Calculated properties

Task: estimate the SCAN result for tetragonal cesium superoxide (space group I4/mmm, tetragonal).
Answer: O spin moment 0.32 μB

Q: What does r2SCAN+D3 give for tetragonal potassium superoxide (space group I4/mmm, tetragonal)?
A: The O spin moment is 0.32 μB.